We ran r²SCAN on a freestanding [111]-oriented nanowire, 0.63 nm in diameter, of Al1 Nb3 (Pm-3n, no. 223) (16 atoms per repeat, as Al4Nb12) (remark: partly reconstructed from the ideal cut; magnetic here, unlike the bulk, perhaps spuriously) and found that its average relaxation-induced bond strain with respect to the ideal as-cut geometry is -5.0 % and its maximum wire width measured from nucleus to nucleus is 5.2 angstrom.